harmonic transition-state theory on optB88-vdW//rev-vdW-DF2 run on the reaction Al(acac)(CH3)2* → Al(CH3)2* + acac* on Mo(111), acac: acetylacetonate (remark: the same calculation in rev-vdW-DF2 missed its lab check on barriers) finished: log10 of the forward rate coefficient in s⁻¹ at 200 °C = 7.2, log10 of the forward rate coefficient in s⁻¹ at 300 °C = 8.2, log10 of the forward rate coefficient in s⁻¹ at 400 °C = 8.9, log10 of the reverse reaction rate per site in s⁻¹ at unit coverages and 300 °C = 8.0